{"formula": "GaN", "case": "In dopant on a Ga site neighboring a Li dopant on a Ga site, charge 0, spin 1, about C1 symmetry, nucleus: Ga with 4 N at 1.92 to 1.94 Å, 1.94 Å from the atom with the most spin", "xc": "PBEsol on HSE06 geometries", "remark": "the isotropic part lacks core polarization", "isotropic ⁶⁹Ga hyperfine coupling a [MHz]": -35.5, "axial ⁶⁹Ga hyperfine coupling b (A∥ = a + 2b) [MHz]": 1.00}